{"formula": "K2NiF4", "sg": "I4/mmm", "xc": "PBE", "computed HOMO-LUMO gap [eV]": 1.999}